Simulation summary

RPBE on rescaled PBEsol geometries gives the aluminum impurity atom on the (0001) facet of Ru in No. 194 (non-reconstructed (01-19) stepped surface, terraces of average width 10.5 Å bounded alternately by A and B steps, for the densely packed B step with triangular microfacets, Al line density 1/(8.1 Å) along the step) (remark: not checked against measurements; the binding is too near zero to tell its sign) a step binding energy (most stable step site vs. most stable terrace site, positive if the step is favored) of 0.03 eV, a step energy change Δβ per unit length (Al moved from terrace to step) of -4 meV/Å, a log10 of the step-to-terrace site occupancy ratio (most stable site of each, dilute Boltzmann estimate at 25 °C) of 0.5, a log10 of the step-to-terrace site occupancy ratio (most stable site of each, dilute Boltzmann estimate at 200 °C) of 0.3 and a log10 of the step-to-terrace site occupancy ratio (most stable site of each, dilute Boltzmann estimate at 400 °C) of 0.2.
HSE06 gives extra O atom at an interstitial site near the amorphous HfO₂/amorphous In₃GaZn₂O₈ interface (1.0 Å into the amorphous HfO2 from interface 1, bonded to 1 In + 2 O at charge +2, bonded to 1 Hf + 1 In + 1 Zn at charge -2) (remark: one site in one model) a spin-only total magnetic moment of the supercell, charge state -1 of 1 μB, a d(O–Zn), shortest bond of the O atom, q = -1 of 2.063 Å, an IAO partial charge on O (charge state -1) of -0.70 e and a largest Hirshfeld atomic magnetic moment, on O, in charge state -1 of 0.60 μB.
rev-vdW-DF2 on r2SCAN+rVV10 geometries predicts that one Rh atom on free-standing pristine monolayer h-BN, at 6% biaxial tension (remark: the same calculation in r2SCAN+rVV10 missed its lab check) has an adsorption energy at the most stable site, relative to the isolated atom (positive = bound) of 1.79 eV and a transition-state energy for penetration relative to the free atom of 1.68 eV.
r2SCAN with semicore states gives an In atom (bonded to 6 O at 2.11 to 2.33 Å) in amorphous indium gallium zinc oxide with an atomic ratio of In:Ga:Zn = 3:1:2 (pristine, quenched model 3) (remark: such values missed their lab check, which had only other elements; a learned potential made the glass) a ¹¹⁵In NQCC (C_Q) of -174 MHz.
HSE06 predicts that substitutional technetium on the gallium site in β-Ga2O3 in C2/m, #12 (6-fold O-coordinated Ga site, mean distance 2.00 Å, total magnetic moment 2 μB for q = +2 and 3 μB for q = +1) (remark: such values missed their lab check) has a PL band width W(0 K) for electron capture by the +2 state of 0.56 eV.
RPBE on r2SCAN+rVV10 geometries predicts that one Ni atom on a free-standing octahedral (1T) TiS₂ monolayer missing one S atom from the upper face and a nearest S atom from the lower face (remark: not checked against measurements; the empty opening is metastable; a trap on the path costs more to leave) has a through-plane migration barrier across the sheet from the landing site of 0.99 eV.
r²SCAN predicts that the hcp Ru(0001) / ~10 Å melt-quenched Ta₂ON / hcp Ru(0001) junction (lowest-E of 3 small models, layers in order from the bottom up, parallel close-packed rows) (remark: a learned potential made the glass) has a net Bader charge per unit area of the lower Ru of -5.4 e/nm², a Ta₂ON net Bader charge per unit interface area of 10.2 e/nm² and a net Bader charge of the upper Ru normalised to interface area of -4.9 e/nm².
r2SCAN-D4//ωB97X-D3(BJ) predicts that the encounter complex in the gas-phase protolytic reaction of RhCl(CO)₂ with H₂O₂ yielding Rh(OOH)(CO)₂ and HCl (S = 0) (remark: not checked against measurements) has a ΔH(298 K) relative to separated reactants of -109.3 kJ/mol.
LAK on r2SCAN geometries gives Si₃Ge in the P-4m2 structure with 2.08% substitution of Ge by In (2.5×10²⁰ cm⁻³) (non-SOC calculation, ordered alloy host at its undoped r2SCAN lattice constants, periodic neutral impurity array) (remark: not checked against measurements) a valence-band shift ΔEv relative to the undoped crystal, aligned at the host cores of 0.113 eV, a spectral weight retained by the valence band edge of 76 %, an In character at the top of the valence band of 6.3 %, a shift of the conduction band minimum on doping, referenced to the host atomic cores of 0.023 eV, an unfolded spectral weight of the conduction band minimum of 99 % and an In contribution to the conduction band minimum of 0.8 %.
r2SCAN+rVV10 gives the reaction Hf(NMe2)4 → Hf(NMe2)3* + NMe2* (Hf(NMe2)4 = tetrakis(dimethylamido)hafnium) at a full inhibitor layer of pyridine (bound by pyridine → C5H4N* + ½ H2; 4.6 per nm²) on clean Mo(110) surface (simulation cell cross-section 1.54 nm²) a QTAIM charge of the reacting Mo atom at the transition state of 0.53 e, a QTAIM charge of the reacting Hf atom at the transition state of 2.38 e and a QTAIM charge of the reacting N atom at the transition state of -1.21 e.
transition-state theory with Eckart tunneling on PW6B95-D3(BJ)//ωB97X-D3(BJ) gives the gas-phase ligand substitution of TaBr₅ with SiH₃N(CH₃)₂, giving Ta(N(CH₃)₂)Br₄ and releasing SiH₃Br (remark: not checked against measurements) a log10 of the high-pressure-limit rate constant (cm³ molecule⁻¹ s⁻¹) at 100 °C of -18.6, a log10 of the high-pressure-limit rate constant (cm³ molecule⁻¹ s⁻¹) at 200 °C of -18.2, a log10 of the high-pressure-limit rate constant (cm³ molecule⁻¹ s⁻¹) at 300 °C of -17.8 and a log10 of the high-pressure-limit rate constant (cm³ molecule⁻¹ s⁻¹) at 400 °C of -17.6.
G0W0@r2SCAN + r2SCAN relaxation energies predicts that the N_O defect in MgAl₂O₄ spinel (remark: the host's gap may be too narrow; not converged with the cell's size; not checked against measurements) has a charge-state transition level (0/-1) referenced to the VBM of 3.57 eV.